First-principles data

r2SCAN on HSE06 geometries gives the vacancy–La complex (V_O–La_Zr) in monoclinic zirconia (charge 0, spin 1/2, on the O site with 3 Zr at a mean 2.09 Å, about C1 symmetry, nucleus: Zr with 6 O at 2.07 to 2.17 Å, 3.6 Å from the atom with the most spin) (remark: hardly checked against measurements for such a metal; much of the isotropic part may be the PAW potential's error; the isotropic part is numerically unsure by about 3 MHz; the orbital term is left out, and may be large; the isotropic part lacks core polarization; in a test radical the isotropic part was over 25% off the all-electron value) a ⁹¹Zr Fermi contact term A_iso of -80.8 MHz.